First-principles data

1. Janus PtSSe (P3m1, no. 156), isolated sheet, thickness of 3 layers: PBE+D3(BJ) work function φ 5.61 eV
2. GaAl2 (C2/m), (100) surface, 7.0 Å film: PBEsol work function φ 3.93 eV
3. As1 Ba1 Fe2 P1 (I4mm, no. 107), (100) surface, 5.8 Å slab: WC (remark: doubtful) work function φ 3.19 eV
4. Hf1 Si4 Ti1 (Amm2, no. 38), (010) surface, 3.6 Å slab: r2SCAN work function φ 4.46 eV
5. orthorhombic MnP, (001) surface, 8.8 Å slab: LDA work function φ 5.03 eV
6. Co2 Hf1 Si2 (I4/mmm, no. 139), (100) surface, 7.5 Å slab: WC work function φ 4.43 eV
7. Ge2 Hf1 Pt1 (Pmn2₁, no. 31), (100) surface, 5.7 Å slab: BLYP work function φ 4.06 eV
8. Te5 Zr1, neutral missing Zr atom (VZr) in a sheet, 36-atom simulation cell: PBE work function φ 4.89 eV
9. NiAg (P-6m2), (11-20) surface, 5.4 Å film: r2SCAN work function φ 4.24 eV
10. VCoSi, (110) film, about 12 Å thick (on the ordered crystal's own axes), with Ga for the outermost Si: LDA (remark: doubtful) work function φ 4.53 eV
11. Fe1 Mo1 Pt2 (P4/mmm, no. 123), (110) surface, 3.8 Å slab: PBE work function φ 4.53 eV
12. NiAl6 (R-3m), (11-20) surface, 5.6 Å film: PBEsol work function φ 4.25 eV